First-principles data

[RPBE] one adsorbed Bi atom on an Ir(111) substrate, unreacted adsorbed state (remark: the same calculation in r2SCAN+rVV10 missed its lab check): binding energy against the free atom (positive if bound) = 3.64 eV
[RPBE] a single Mg adatom on Ti(0001), unreacted with the surface (remark: the same calculation in r2SCAN+rVV10 missed its lab check; the slab's magnetism may be an artefact): binding energy against the free atom (positive if bound) = 1.64 eV
[GGA-PBEsol] a single Bi adatom on Pt(111), unreacted with the surface (remark: the same calculation in r2SCAN+rVV10 missed its lab check): binding energy against the free atom (positive if bound) = 4.79 eV
[RPBE] individual Pt atom on an uncovered RuO₂(110) substrate, unreacted adsorbed state (remark: the same calculation in r2SCAN+rVV10 missed its lab check; the slab's magnetism may be an artefact): binding energy against the free atom (positive if bound) = 2.61 eV
[RPBE] individual Nb atom on an uncovered TiC(100) substrate, unreacted adsorbed state (remark: the same calculation in r2SCAN+rVV10 missed its lab check): binding energy against the free atom (positive if bound) = 4.27 eV
[GGA-PBEsol] one Sn adatom on H-terminated Ru(0001) with H in every fcc hollow, unreacted adsorbed state (remark: the same calculation in r2SCAN+rVV10 missed its lab check; includes the adatoms' reaction with the surface's H; the program warned about an electronic state): binding energy against the free atom (positive if bound) = 3.78 eV